First-principles data

Compound & Symmetry & Case & Functional & Remark & Result \\
\hline
isolated slab with 7 metal-atom layers built from bulk P21/c ZrO2 in the (001) orientation & - & bare surfaces & r2SCAN+rVV10 & not checked against measurements & surface energy (mean of both faces) 1.83 J m-2; energy with respect to the bulk monoclinic (P21/c) phase 438.2 meV per cation; absolute vacuum-level difference between the two surfaces 0.02 eV \\
vacuum-separated Hf0.5Zr0.5O2 (001) slab containing 5 cation planes and constructed from the nonpolar orthorhombic structure (space group Pbcn) & - & pristine surface, alternating planes of hafnium and zirconium, indexed using lattice parameters 5.0, 5.7 and 5.2 Å & r2SCAN+rVV10 & not checked against measurements & surface energy (mean of both faces) 1.95 J m-2; energy with respect to the bulk monoclinic (P21/c) phase 816.2 meV per cation; energy of the parent bulk crystal relative to the bulk monoclinic (P21/c) phase 131.8 meV per cation; absolute vacuum-level difference between the two surfaces 0.00 eV \\
isolated slab with 6 metal-atom layers built from bulk P21/c HfO2 in the (010) orientation & - & bare surfaces & LDA on r2SCAN+rVV10 geometries & not checked against measurements & surface energy (mean of both faces) 1.73 J m-2; energy with respect to the bulk monoclinic (P21/c) phase 475.0 meV per cation; absolute vacuum-level difference between the two surfaces 0.00 eV \\
a free-standing (100) film of 6 cation layers cut from θ (C2/m) Al2O3 & - & indexed on a 11.8 × 2.9 × 5.6 Å cell, 2×1 cell, with 2 HF taken up on each face per 33 Å² cell & PBEsol on r2SCAN+rVV10 geometries & not checked against measurements & surface energy (mean of both faces, relative to the crystal and free HF at 0 K) -0.36 J m-2; E_rel (refs. bulk R-3c α phase and free HF, 0 K) 33.8 meV per cation; energy of the crystal that it was cut from relative to the bulk α (corundum, R-3c) phase 94.7 meV per cation; E_ads per HF on the clean slab (negative if exothermic) -1.108 eV \\
a free-standing (10-10) film of 6 cation layers cut from wurtzite (P63mc) AlN & - & at -2% biaxial strain, bare & HSE06 on r2SCAN+rVV10 geometries & not checked against measurements & surface energy (mean of both faces, relative to the equally strained crystal) 2.54 J m-2; energy relative to the bulk wurtzite (P63mc) phase without strain 413.9 meV per cation; energy of the equally strained crystal that it was cut from relative to the bulk wurtzite (P63mc) phase without strain 23.4 meV per cation; absolute vacuum-level difference between the two surfaces 0.00 eV \\
niobium trialuminide (NbAl3) & I4/mmm, #139 & (211)-oriented surface, outer planes as cut: Al/Nb/Al/Al at depths of 0.0/0.4/0.8/1.3 Å, axes: 3.8 × 3.8 × 8.6 Å & RPBE//rev-vdW-DF2 & not checked against measurements & surface energy (at mid-range chemical potentials) 1.98 J m-2 \\
a free-standing (111) film of 5 cation layers cut from cubic (fluorite, Fm-3m) CeO2 & - & with 1 H2O taken up on each face per 51 Å² cell & LDA on r2SCAN+rVV10 geometries & the same calculation in r2SCAN+rVV10 missed its lab check & surface energy (mean of both faces, relative to the crystal and free H2O at 0 K) 0.74 J m-2; E_ads per H2O on the clean slab (negative if exothermic) -0.876 eV \\
unsupported (11-20) nanosheet of 10 cation layers taken from the wurtzite polymorph of ZnO (P6_3mc) & - & H2O uptake: 4 per 29 Å² per face & r2SCAN on r2SCAN+rVV10 geometries & the same calculation in r2SCAN+rVV10 missed its lab check & surface energy (mean of both faces, relative to the crystal and free H2O at 0 K) -0.84 J m-2; E_ads per H2O on the clean slab (negative if exothermic) -0.909 eV \\
free-standing brookite TiO2 nanosheet with (001) faces and 10 cation layers & - & indices in the a, b, c = 9.2, 5.4, 5.1 Å setting, adsorbate-free & r2SCAN on r2SCAN+rVV10 geometries & not checked against measurements & surface energy (mean of both faces) 1.15 J m-2; absolute vacuum-level difference between the two surfaces 0.00 eV \\